DFT results

- α-quartz silicon dioxide, C substitutional on Si paired with a S substitutional on O, charge 0, atom: C with 3 O at 1.38 to 1.40 Å and 1 S at 1.86 Å, part of the defect: r²SCAN ground-state Bader charge of C 1.75 e
- bare TiN(100), C atom (in C3H7Cl2Si; bonded to 2 H and 2 C) of reacted Si(nPr)Cl3 (split into C3H7Cl2Si (on Ti) and Cl (on Ti)), coverage 0.86 per nm²: r2SCAN on r2SCAN+rVV10 geometries (remark: other products may be lower; the hole is probably overscreened in this small cell; a charge-transfer final state, so the main line may lie higher) QTAIM charge of C in the presence of the core hole, including the hole's charge -1.05 e, increase in the adsorbate's Bader electron population with the core hole (an overestimate of the charge transfer) 0.45
- hydroxylated monoclinic HfO2(-111), with 2.3 terminal OH and 2.3 bridging OH per nm², C atom (in C3H7Cl2Si; bonded to 2 H and 2 C) of the adsorbed product of the step O-H* + Si(nPr)Cl3 → O-Si(nPr)Cl2* + HCl, coverage 0.76 per nm²: r2SCAN on r2SCAN+rVV10 geometries (remark: the product may have lower forms) Bader charge on C in the ground state 0.08 e, QTAIM charge of C in the presence of the core hole, including the hole's charge -1.05 e, increase in the adsorbate's Bader electron population with the core hole (an overestimate of the charge transfer) 0.12
- 4H-SiC in P63mc, Ge on Si's site next to interstitial H, 4H polytype, charge +1, on the Si site with 4 C at 1.89 to 1.90 Å, atom: C with 1 H at 1.11 Å, 3 Si at 1.93 to 2.03 Å and 1 Ge at 2.04 Å, 1.1 Å from the defect: r²SCAN ground-state Bader charge of C -2.15 e, Δq_Bader(C) relative to the pristine bulk 0.62 e